Computed values

We ran optB86b-vdW on CrIr2Sn (space group Fm-3m) (remark: doubtful: it includes the strain energy of another functional's geometry) and found that its ΔE_f is 0.04 eV atom⁻¹.
When La4MnN4Pd (space group Cmmm) is calculated with DFT-LDA (remark: doubtful: it includes the strain energy of another functional's geometry), the ΔE_f is -1.26 eV atom⁻¹.
When CdH6Mg2 (space group Fm-3m) is calculated with DFT-LDA, the ΔE_f is 0.22 eV atom⁻¹.
When Al2As3B4N3 (space group Amm2) is calculated with rVV10, the ΔE_f is -0.15 eV atom⁻¹.
We ran hybrid DFT (HSE06) on BrI3K2Sn (space group I4mm) and found that its ΔE_f is -1.22 eV atom⁻¹.
We ran AM05 on Ba2ZnMoO6 (space group Fm-3m) (remark: doubtful: it includes the strain energy of another functional's geometry) and found that its ΔE_f is -2.32 eV atom⁻¹.
When CuLa2N3 (space group Immm) is calculated with DFT (r2SCAN), the ΔE_f is -0.89 eV atom⁻¹.
When AgCsS3 (space group C2/c) is calculated with DFT (PBEsol), the ΔE_f is -0.47 eV atom⁻¹.
We ran SevenNet-l3i5 (machine-learned potential) on ordered CoRuGe0.5Si0.5 (space group P4mm) and found that its ΔE_f is -0.11 eV atom⁻¹.
When AsTeY2 (space group R-3m) is calculated with RPA@r2SCAN, the ΔE_f is -1.72 eV atom⁻¹.
We ran PET-OMat-S (machine-learned potential) on Cd2Fe3Ti (space group P4/mmm) and found that its ΔE_f is 0.16 eV atom⁻¹.
We ran rVV10 on C8H4F2O2 (space group C2/c) and found that its ΔE_f is -0.38 eV atom⁻¹.
We ran MACE-MPA-0 (machine-learned potential) on A15 Mo3Sn (space group Pm-3n) and found that its ΔE_f is 0.04 eV atom⁻¹.
We ran SevenNet-0 (machine-learned potential) on Co3Cu5Pt4 (space group P3m1) and found that its ΔE_f is 0.06 eV atom⁻¹.
When CaPb4Pd (space group Cmcm) is calculated with BEEF-vdW (remark: doubtful: it includes the strain energy of another functional's geometry), the ΔE_f is -0.23 eV atom⁻¹.
We ran DFT-LDA on Sn5SSe3Te (space group R3m) (remark: doubtful: it includes the strain energy of another functional's geometry) and found that its ΔE_f is -0.45 eV atom⁻¹.
We ran hybrid DFT (HSE06) on ordered Mg0.25Zn0.75Po (space group P-43m) and found that its ΔE_f is -0.48 eV atom⁻¹.
We ran DFT (r2SCAN) on Ge3Ti2 (space group C2/m) and found that its ΔE_f is -0.39 eV atom⁻¹.
We ran MS-PBEl on Ag3Ba2In9Sr (space group Fmm2) (remark: doubtful: it includes the strain energy of another functional's geometry) and found that its ΔE_f is -0.42 eV atom⁻¹.
When Ba2MgHgAs4 (space group I-4m2) is calculated with hybrid DFT (HSE06) (remark: doubtful: it includes the strain energy of another functional's geometry), the ΔE_f is -0.79 eV atom⁻¹.
We ran DFT (PBEsol) on Cr3Pd7 (space group C2/m) (ferromagnetic) and found that its ΔE_f is 0.00 eV atom⁻¹.
We ran DFT (r2SCAN) on Al2Au2Sn (space group P3m1) and found that its ΔE_f is -0.04 eV atom⁻¹.
We ran vdW-DF-cx on SrCu (space group Pm-3m) and found that its ΔE_f is 0.13 eV atom⁻¹.
When CaCl6CsSb (space group P312) is calculated with hybrid DFT (HSE06), the ΔE_f is -1.74 eV atom⁻¹.